formula & system & method & remark & smallest pseudocubic lattice constant [Å] & intermediate-length cell edge in the pseudocubic setting [Å] & longest cell edge in the pseudocubic setting [Å] \\
\hline
non-polar orthorhombic (Pbcn) HfO2 with Ce on 12.5% of the cation sites, with the dopants filling adjacent cation planes in turn, normal to the polar phase's c axis & supercell of Hf₂₈Ce₄O₆₄, σ_ij = 0 for all components & DFT (r2SCAN) & - & 4.989 & 5.253 & 5.723 \\
tetragonal (P42/nmc) ZrO₂:Ba with Ba at a cation-site fraction of 3.12% and compensating V_O at an O-site fraction of 1.56% & epitaxially strained to the (001) plane of the polar phase at 0% biaxial strain, in its own lowest-energy orientation, single Zr₃₁BaO₆₃ SQS & r²SCAN+rVV10 & not checked against measurements & 5.062 & 5.109 & 5.291 \\
tetragonal (P42/nmc) ZrO2 with Nb on 6.25% of the cation sites and N on 3.12% of the anion sites & stress-free, one quasi-random Zr30Nb2O62N2 cell & DFT (r2SCAN) & not checked against measurements & 5.091 & 5.092 & 5.237 \\
Sc/Ta co-doped orthorhombic Pbcn HfO₂ with 12.5% Sc and 12.5% Ta on the cation sites & unstressed, disorder represented by a single Hf₂₄Sc₄Ta₄O₆₄ quasirandom cell & DFT (r2SCAN) & not checked against measurements & 4.874 & 5.205 & 5.730 \\